{"compound": "Fm-3m Al(100) on P63mc GaN(10-10)", "experimental value": "Al on GaN: Schottky barrier for electrons 0.8 eV (n-type, chemically cleaned, air-exposed, SXPS), Schottky barrier for holes 2.5 eV (p-type, chemically cleaned, air-exposed, SXPS)", "method": "r²SCAN+rVV10 with HSE06 band edges", "remark": "this method failed a lab check: a barrier's change between two metals on one substrate", "E_c − E_F at the interface [eV]": 0.945, "E_F − E_v at the interface [eV]": 2.25}
{"compound": "monolayer MoSi2N4 on NiSi2(110)", "method": "r²SCAN+rVV10 with HSE06 band edges", "remark": "this method failed a lab check: a barrier's change between two contacts, against spectra", "E_c − E_F at the interface [eV]": 0.931, "E_F − E_v at the interface [eV]": 1.45}
{"compound": "Fm-3m La(110) on Pnma LaYO3(100)", "method": "r²SCAN+rVV10 with HSE06 band edges", "remark": "this method failed a lab check: a barrier's change between two metals on one substrate", "E_c − E_F at the interface [eV]": 1.76, "E_F − E_v at the interface [eV]": 4.60}
{"compound": "Im-3m K(100) on Pnma Ba3GeO(010)", "method": "r²SCAN+rVV10 with HSE06 band edges", "remark": "this method failed a lab check: a barrier's change between two metals on one substrate", "E_c − E_F at the interface [eV]": 0.0864, "E_F − E_v at the interface [eV]": 0.494}
{"compound": "TiN(100)/CaF2(110) contact, fit 2", "method": "r²SCAN+rVV10 with HSE06 band edges", "remark": "this method failed a lab check: a barrier's change between two metals on one substrate", "E_c − E_F at the interface [eV]": 2.30, "E_F − E_v at the interface [eV]": 7.19}
{"compound": "Pm-3m Cu3Au(111) on Pnma Sr2Si(100)", "method": "r²SCAN+rVV10 with HSE06 band edges", "remark": "this method failed a lab check: a barrier's change between two metals on one substrate", "E_c − E_F at the interface [eV]": 0.0236, "E_F − E_v at the interface [eV]": 0.768}
{"compound": "VN(100)/BaS(100) contact", "method": "r²SCAN+rVV10 with HSE06 band edges", "remark": "this method failed a lab check: a barrier's change between two metals on one substrate", "E_c − E_F at the interface [eV]": 1.05, "E_F − E_v at the interface [eV]": 2.01}
{"compound": "Fm-3m Al(111) on Fd-3m Ca2Nb2O7(110)", "method": "r²SCAN+rVV10 with HSE06 band edges", "remark": "this method failed a lab check: a barrier's change between two metals on one substrate", "E_c − E_F at the interface [eV]": 0.335, "E_F − E_v at the interface [eV]": 2.59}
{"compound": "Sm on CdSe(10-10)", "method": "r²SCAN with HSE06 band edges", "remark": "this method failed a lab check: a barrier's change between two contacts on one III–V crystal; this method failed a lab check: a barrier's change between two nitrides or other such compounds on Si or Ge; 4f levels left out", "E_c − E_F at the interface [eV]": -0.540, "E_F − E_v at the interface [eV]": 1.96}
{"compound": "ML WS2 contacted by Zn(0001)", "method": "r²SCAN+rVV10 with HSE06 band edges", "remark": "this method failed a lab check: a barrier's change between two contacts, against spectra", "E_c − E_F at the interface [eV]": 0.624, "E_F − E_v at the interface [eV]": 1.44}
{"compound": "Fm-3m Ac(111) on C2/c SrAl4O7(100)", "method": "r²SCAN+rVV10 with HSE06 band edges", "remark": "this method failed a lab check: a barrier's change between two metals on one substrate", "E_c − E_F at the interface [eV]": 0.999, "E_F − E_v at the interface [eV]": 4.59}
{"compound": "ML antimonene contacted by Nb(110)", "method": "r²SCAN+rVV10 with HSE06 band edges", "remark": "this method failed a lab check: a barrier's change between two contacts, against spectra", "E_c − E_F at the interface [eV]": 0.767, "E_F − E_v at the interface [eV]": 0.702}
{"compound": "P-6m2 WC(10-10) on P-3m1 La2O3(01-11), fit 3", "method": "r²SCAN+rVV10 with HSE06 band edges", "remark": "this method failed a lab check: a barrier's change between two metals on one substrate", "E_c − E_F at the interface [eV]": 2.91, "E_F − E_v at the interface [eV]": 2.37}
{"compound": "Os in contact with Si(100)", "experimental value": "Os on Si: Schottky barrier for electrons 0.7 eV (300 K, n-type)", "method": "r²SCAN with HSE06 band edges", "remark": "this method failed a lab check: a barrier's change between two contacts on one III–V crystal; this method failed a lab check: a barrier's change between two nitrides or other such compounds on Si or Ge", "E_c − E_F at the interface [eV]": 0.526, "E_F − E_v at the interface [eV]": 0.593}
{"compound": "MgPd(100)/Rh2S3(100) contact", "method": "r²SCAN+rVV10 with HSE06 band edges", "remark": "this method failed a lab check: a barrier's change between two metals on one substrate", "E_c − E_F at the interface [eV]": 0.484, "E_F − E_v at the interface [eV]": 0.661}
{"compound": "Fe2B(101)/cubic GeTe(110) contact", "method": "r²SCAN+rVV10 with HSE06 band edges", "remark": "this method failed a lab check: a barrier's change between two metals on one substrate", "E_c − E_F at the interface [eV]": 0.455, "E_F − E_v at the interface [eV]": -0.173}
{"compound": "Cmcm TiSi2(010) on P-3m1 Ge2Sb2Te5(0001)", "method": "r²SCAN+rVV10 with HSE06 band edges", "remark": "this method failed a lab check: a barrier's change between two metals on one substrate", "E_c − E_F at the interface [eV]": -0.147, "E_F − E_v at the interface [eV]": 0.480}
{"compound": "P63/mmc Ta2AlC(0001) on I-4 ZnGa2Se4(100), fit 2", "method": "r²SCAN+rVV10 with HSE06 band edges", "remark": "this method failed a lab check: a barrier's change between two metals on one substrate", "E_c − E_F at the interface [eV]": 1.29, "E_F − E_v at the interface [eV]": 1.14}
{"compound": "WSi2 on CdS(000-1)", "method": "r²SCAN with HSE06 band edges", "remark": "this method failed a lab check: a barrier's change between two contacts on one III–V crystal; this method failed a lab check: a barrier's change between two nitrides or other such compounds on Si or Ge", "E_c − E_F at the interface [eV]": 0.274, "E_F − E_v at the interface [eV]": 1.89}
{"compound": "Al(110)/LaGaO3(100) contact", "method": "r²SCAN+rVV10 with HSE06 band edges", "remark": "this method failed a lab check: a barrier's change between two metals on one substrate", "E_c − E_F at the interface [eV]": 1.94, "E_F − E_v at the interface [eV]": 3.56}
{"compound": "monolayer PdSe2 on VS2", "method": "r²SCAN+rVV10 with HSE06 band edges", "remark": "this method failed a lab check: a barrier's change between two contacts, against spectra", "E_c − E_F at the interface [eV]": 1.62, "E_F − E_v at the interface [eV]": 0.625}
{"compound": "WC(10-10)/hexagonal CuI(11-20) contact", "method": "r²SCAN+rVV10 with HSE06 band edges", "remark": "this method failed a lab check: a barrier's change between two metals on one substrate", "E_c − E_F at the interface [eV]": 2.12, "E_F − E_v at the interface [eV]": 0.478}
{"compound": "Re(0001) on YF3(010) (β-YF3 structure)", "method": "r²SCAN+rVV10 with HSE06 band edges", "E_c − E_F at the interface [eV]": 3.71}
{"compound": "Cr in contact with AlGaSb2(110)", "method": "r²SCAN with HSE06 band edges", "remark": "this method failed a lab check: a barrier's change between two contacts on one III–V crystal; this method failed a lab check: a barrier's change between two nitrides or other such compounds on Si or Ge", "E_c − E_F at the interface [eV]": 0.370, "E_F − E_v at the interface [eV]": 0.478}
{"compound": "Fm-3m TiN(100) on Pnnm RuSb2(101)", "method": "r²SCAN+rVV10 with HSE06 band edges", "remark": "this method failed a lab check: a barrier's change between two metals on one substrate", "E_c − E_F at the interface [eV]": 0.367, "E_F − E_v at the interface [eV]": 0.155}
{"compound": "hexagonal YSi2(11-20)/BaAgSb(10-10) contact", "method": "r²SCAN+rVV10 with HSE06 band edges", "remark": "this method failed a lab check: a barrier's change between two metals on one substrate", "E_c − E_F at the interface [eV]": 0.585, "E_F − E_v at the interface [eV]": -0.230}
{"compound": "RuAl(110) on top of fluorite-type BaF2(111)", "method": "r²SCAN+rVV10 with HSE06 band edges", "E_c − E_F at the interface [eV]": 2.75}
{"compound": "amorphous Al2Sr2O5 on GaN", "method": "r²SCAN with hybrid band edges", "remark": "a learned potential made the glass; this method failed a lab check: barrier for electrons", "conduction band offset E_c(Al2Sr2O5) − E_c(GaN) [eV]": 2.01}
{"compound": "ML WSSe (Se side down) contacted by Fe(100)", "method": "r²SCAN+rVV10 with HSE06 band edges", "remark": "this method failed a lab check: a barrier's change between two contacts, against spectra", "E_c − E_F at the interface [eV]": 0.643, "E_F − E_v at the interface [eV]": 1.29}
{"compound": "P63/mmc Co(0001) on F-43m CdS(110)", "method": "r²SCAN+rVV10 with HSE06 band edges", "remark": "this method failed a lab check: a barrier's change between two metals on one substrate", "E_c − E_F at the interface [eV]": -0.170, "E_F − E_v at the interface [eV]": 2.28}
{"compound": "Au(111)/Ba3As2O8(0001) contact", "method": "r²SCAN+rVV10 with HSE06 band edges", "remark": "this method failed a lab check: a barrier's change between two metals on one substrate", "E_c − E_F at the interface [eV]": 4.21, "E_F − E_v at the interface [eV]": 2.06}
{"compound": "NdS(100)/YPtSb(100) contact", "method": "r²SCAN+rVV10 with HSE06 band edges", "remark": "this method failed a lab check: a barrier's change between two metals on one substrate; 4f levels left out", "E_c − E_F at the interface [eV]": 0.576, "E_F − E_v at the interface [eV]": 0.0662}